Calculated properties

cubic BaTaO3 (space group Pm-3m) (start: PBEsol) was studied in G0W0@PBEsol, where its quasiparticle weight Z at the Fermi level by G0W0 from PBEsol equals 0.664, its narrowing of the bands at the Fermi level by G0W0 from PBEsol equals 8 % and its occupied bandwidth by G0W0 from PBEsol equals 1.13 eV.